crystal & space group & method & net moment [μB/atom] \\
\hline
HfZr9In2 & Pmmm & r2SCAN & 0.00 \\
triclinic AgCoF6 & P-1, no. 2 & r²SCAN+U & 0.00 \\
monoclinic Sr2GeTe2S2 & P2_1/m, no. 11 & r²SCAN+rVV10 & 0.00 \\
rhombohedral La4MgMo2O12 & R-3, no. 148 & r²SCAN+U & 0.00 \\
tetragonal TiIn & P4/mmm, no. 123 & r2SCAN & 0.00 \\
rhombohedral Fe8Ga & R-3, no. 148 & r2SCAN & 2.27 \\
orthorhombic ScInS3 & Fddd, no. 70 & r2SCAN & 0.00 \\
monoclinic Li2ZnGeO4 & Pc, no. 7 & HSE06 & 0.00 \\
KRu4O8 & I4/m & r2SCAN & 0.00 \\
orthorhombic Sr3AlAs3 & Cmce, no. 64 & r²SCAN+rVV10 & 0.00 \\
Nb3GaC2 & P63/mmc & r2SCAN & 0.00 \\
GeO & P212121 & r²SCAN+rVV10 & 0.00 \\